Formula  Symmetry  Theory  Remark  Alloy formation enthalpy from the Cmmm parent compounds Fe₅Sn and Fe₅Pb [meV atom⁻¹]
monoclinic Fe₁₀PbSn  C2/m  r2SCAN meta-GGA  doubtful: it includes the strain energy of another functional's geometry  2.419